crystal; symmetry; system; method; remark; result
an isolated pair of neutral B and Os atoms; -; lowest electronic state found; scalar-relativistic r2SCAN; -; "HOMO energy at 0.2 Å -3.12 eV; HOMO energy at 0.25 Å -3.14 eV; HOMO energy at 0.3 Å -3.18 eV; HOMO energy at 0.35 Å -3.28 eV; HOMO energy at 0.4 Å -3.42 eV; HOMO energy at 0.45 Å -3.52 eV"
diffusion of the interstitial C along the (211) twin boundary in θ-CuAl2; -; -; RPBE; not checked against measurements; "activation energy for migration along [01-1] 0.75 eV; migration activation energy in-plane, at right angles to [01-1] 0.75 eV; minimum migration barrier over directions, relative to the bulk value -0.03 eV; migration barrier in the easiest direction minus the bulk's, plus the segregation energy -0.17 eV"
hydroxylated alpha-Al2O3 (0001) surface with 15.3 bridging OH groups per square nanometre; -; "reaction O-SiMe3* + NH3 → O-H* + SiMe3(NH2) (inhibitor's displacement; following O-H* + SiMe3(NMe2) → O-SiMe3* + HNMe2; the grafted Si is bonded to one O of the surface), cell cross-section 1.37 nm² parallel to the surface"; transition-state theory on ωB97M-V//r2SCAN+rVV10; not checked against measurements; "common logarithm of the barrier-crossing frequency per free site, in s⁻¹, from the gas at 1 Torr and 100 °C -25.0; common logarithm of the barrier-crossing frequency per free site, in s⁻¹, from the gas at 1 Torr and 200 °C -19.4; common logarithm of the barrier-crossing frequency per free site, in s⁻¹, from the gas at 1 Torr and 300 °C -15.7; common logarithm of the barrier-crossing frequency per free site, in s⁻¹, from the gas at 1 Torr and 400 °C -13.1; log10 of the rate constant in s⁻¹ from the adsorbed state at 100 °C -20.5; log10 of the rate constant in s⁻¹ from the adsorbed state at 200 °C -13.7"
bare Pt(111) slab; -; one impact of a neutral 6.8 eV Xe atom, incident axis tilted 45° from the surface normal, two top-layer Pt atoms 1.84 and 1.91 Å off axis, slab T = 0 K, at the time step of largest force on the projectile; r2SCAN+rVV10 on r2SCAN geometries; "not checked against measurements; one trajectory, not a mean"; E_pot − E_pot(slab at rest, projectile at ∞) 1.78 eV
MgO:Ca (rock salt, 2 Ca_Mg in 16 f.u.); -; one quasi-random cell, stress-free, space group Fmmm, pseudocubic axes a ≤ b ≤ c; PBEsol on r2SCAN+rVV10 geometries; this method missed its lab check; "ion-clamped dielectric constant in the a direction 3.32; high-frequency relative permittivity ε_∞ in the b direction 3.32; electronic (ion-clamped) permittivity along c 3.31"
attack of aqueous OH⁻ on the SiGe cluster model SiH2(OH)-Si(SiH3)(GeH3)2 with cleavage of the Si–Si bond; -; direct reaction in 1 M etchant without forming an adduct, 3 extra explicit solvent waters; LC-ωPBE-D3(BJ)/SMD//B3LYP-D4; this method missed its lab check; "maximum Gibbs energy rise from the reactants or any minimum to a later transition state at 25 °C 75.4 kJ mol⁻¹; log10 of the per-bond transition state theory rate in s⁻¹ at 25 °C in 1 M etchant -0.4"
SiO2 glass; -; one H2O molecule, bottleneck of one cell, ring = 11 Si + 11 O, d(bottleneck center–nearest atom) = 2.18 Å in the unperturbed host, guest–host d_min = 1.71 Å for H···O; r2SCAN on r2SCAN+rVV10 geometries; "the same calculation in r2SCAN+rVV10 missed its lab check on average over such films; a learned potential made the glass; a lower path may be missing; the top is approximate, as no saddle converged"; "E_TS − E_gas for permeation (TS: highest point of the easiest path through the glass, gas: free-gas reference state) 0.35 eV; diffusion activation energy E_D (maximum along the most favourable pathway through the glass, measured from the most stable site) 0.75 eV"
one Ru atom on free-standing monolayer h-BN with a 21.8° tilt boundary of pentagons and heptagons, with B-B bonds; -; -; RPBE on r2SCAN+rVV10 geometries; the same calculation in r2SCAN+rVV10 missed its lab check; "E_b at the lowest-energy site, relative to the free atom (positive = bound) 1.69 eV; relative energy of the permeation transition state (reference: isolated atom) 0.74 eV; energy at the global minimum site vs. adatom on the pristine sheet -1.35 eV; transition-state energy for passing through the sheet, relative to an adatom on the pristine sheet 1.09 eV"
MgO:Be (rock salt, 5 Be_Mg in 16 f.u.); -; most favorable arrangement found, P1 symmetry, no external stress; DD-PBE0 on r2SCAN+rVV10 geometries; "not checked against measurements; the rock-salt cell is probably only metastable"; calculated band gap 7.97 eV
an isolated pair of neutral Ti and Fe atoms; -; lowest electronic state found, head-on collision, by centre-of-mass energy; scalar-relativistic MP2; "not checked against measurements; less sure, as one determinant describes the pair poorly; far from CCSD(T), as second order isn't enough"; "apsis of the collision at 1 eV 1.236 Å; apsis of the collision at 3 eV 1.212 Å"
the gas-phase dissociation GeCl(OH)2⁺ → GeCl(OH)⁺ + OH; -; -; ωB97M-V//ωB97X-D3(BJ); not checked against measurements; dissociation energy at 0 K 4.02 eV
gold; Fm-3m; freestanding nanowire (growth direction [110], diameter 0.73 nm), 7 atoms per period; RPBE on rescaled r2SCAN geometries; -; density of states at the Fermi level 0.276 states/(eV atom)
Cd-doped monoclinic Hf0.5Zr0.5O2 (P21/c) with Cd on 9.38% of cation sites and charge-compensating vacancies on 4.69% of O sites; -; 0 GPa, Zr15Hf14Cd3O61 quasirandom supercell, single configuration; HSE; not checked against measurements; calculated band gap (counting any defect levels) 4.68 eV
zinc sulfide; F-43m; 1/2[1-10](111) slip, shuffle set, p = 2×10²⁰ cm⁻³; r²SCAN; not checked against measurements; "unstable stacking fault energy γ_usf with relaxation only normal to the slip plane 977 mJ/m²; normalized displacement at the GSFE curve maximum, with atoms relaxed only normal to the fault plane 0.5; maximum restoring stress, relaxation along the plane normal only 8.60 GPa"
amorphous organosilicate dielectric (SiCOH) averaging 0.67 methyl groups per silicon atom (simulated as Si27C18O45H54); -; one Ne atom, bottleneck of one cell, d(center–nearest atom) = 1.65 Å in the unperturbed host, guest–host d_min = 2.28 Å for Ne···H; r2SCAN+rVV10; "not checked against measurements; the glass is a bond-switching model; the top is approximate, as no saddle converged"; "E_TS − E_gas for permeation (TS: highest point of the easiest path through the glass, gas: free-gas reference state) 0.02 eV; diffusion activation energy E_D (maximum along the most favourable pathway through the glass, measured from the most stable site) 0.16 eV; zero-point contribution to the permeation barrier 0.01 eV"
gaseous Au(PF3)⁻; -; singlet, anion of: (trifluorophosphine)gold; ωB97X-D3(BJ); -; "charge on the Au atom from Hirshfeld population analysis (HPA) -0.57 e; sum of Hirshfeld atomic charges over the PF₃ ligand -0.43 e"
SiH(NMe2)3 adsorbed on amorphous Si3N4 with 4.3 NH2 and 4.3 NH per nm²; -; molecular adsorption, coverage 0.86 nm⁻²; RPBE-D3//r2SCAN+rVV10; "not checked against measurements; one small patch, and a learned potential made the glass; the surface is metastable, as it has a lower form"; electronic adsorption energy ΔE_ads, exothermic negative -0.82 eV
tetragonal (P42/nmc) Hf0.25Zr0.75O2 with uncompensated vacancies on 1.56% of the O sites; -; stress-free, one quasi-random Zr24Hf8O63 cell; HSE; not checked against measurements; calculated band gap (counting any defect levels) 2.29 eV
an extra In atom in amorphous SiO2 with one OH group to six Si; -; charge 0, mean over cells' lowest sites; HSE06 on r2SCAN geometries; "not checked against measurements; the glass is a bond-switching model"; formation energy with μ_In set to the energy of an isolated In atom 0.00 eV
ordered PbZr0.5Ti0.5O3; R3m; Zn_Pb center, at the 3a Wyckoff position with 9 O nearest neighbours, average distance 2.77 Å; r2SCAN with HSE06 band edges; "may be too deep; the carriers may be the host's own; a charge may not be stable; such peaks were too low in GaN"; PL band maximum ħω_max for radiative capture of a VBM hole in charge state -2 1.73 eV
the aqueous cleavage of the Si-H bond of SiHF2-H by water; -; 3 further explicit waters, in pure water, associative path; DLPNO-CCSD(T)/CBS//B3LYP-D4 plus ωB97M-V/SMD solvation; this method missed its lab check; "maximum Gibbs energy rise from the reactants or any minimum to a later transition state at 25 °C 76.0 kJ mol⁻¹; common logarithm of the transition-state theory (TST) rate per bond per second in pure water at 25 °C -0.5"
Na_i in amorphous Ti42C17N41; -; seeded in the largest open-volume sites and relaxed, site-averaged; RPBE on r2SCAN geometries; "the same calculation in r2SCAN missed its lab check; a learned potential made the glass; single hops understate the barrier to diffusion"; "activation energy of the lowest-barrier elementary jump 0.86 eV; formation energy of the saddle-point configuration of the lowest-barrier hop, with μ_Na = E(bulk Na) 1.02 eV"
substitutional nitrogen impurity (N_O) in amorphous InGaZnO4 prepared by melt quenching at 3 K/ps; -; parent site O, CN = 3: Ga (1.82 Å), Zn (1.91 Å), In (2.07 Å); HSE; "a learned potential made the glass; not checked against measurements, and a related check on crystals missed; one site in one model"; "energy change on filling the oxygen vacancy from ½N2 (charge 0 before and -1 after, Fermi level at the conduction band edge, negative if favourable) 0.32 eV; energy change on filling the oxygen vacancy from ½N2 (charge +2 before and -1 after, Fermi level at the conduction band edge, negative if favourable) -1.34 eV"
Cu(111): Si2H6* → 2 SiH3*; -; -; harmonic transition-state theory on RPBE//rev-vdW-DF2; it probably has a faster way to split; "log10 of the backward rate constant in site⁻¹ s⁻¹ at 300 °C and unit coverages 9.4; log10 of the reactive sticking coefficient at 300 °C -4.8"